C (space group Fd-3m), Li on C's site, charge +1, 2 unpaired electrons, Li relaxed off the site; HSE06 hybrid DFT (remark: from a small supercell, whose images affect the defect strongly; rough, as a distortion around the defect is nearly unstable); smallest eigenvalue of the on-site force-constant matrix of Li: 2.2 eV/Å²; on-site force constant of Li along the intermediate principal axis: 20.2 eV/Å²; maximum principal value of the onsite force-constant tensor Φ_ii of the lithium atom: 20.2 eV/Å²
Si (silicon), Li interstitial, charge state +1; HSE06 hybrid DFT; isotropic on-site force constant of Li: 4.0 eV/Å²